DFT results

Task: estimate the PBE result for MgMnZnN3 (Cc) (+1.2% biaxial strain in the (100) plane).
Answer: longest distance from Mg to its first shell of neighbours 2.132 Å and strain normal to the (100) plane -0.954 %

Task: estimate the r2SCAN result for MgSO4 (Cmcm).
Answer: longest distance from Mg to its first shell of neighbours 2.134 Å

Q: What does LDA give for ordered Mg0.5Zn0.5F2 (Cmmm) (+0.8% uniaxial strain along [010])?
A: The longest distance from Mg to its first shell of neighbours is 1.972 Å and the mean transverse strain is -0.161 %.

Q: What does PBE give for Mg2Cd (Cmcm) (+2.4% uniaxial strain along [010])?
A: The longest distance from Mg to its first shell of neighbours is 3.241 Å and the mean transverse strain is -0.578 %.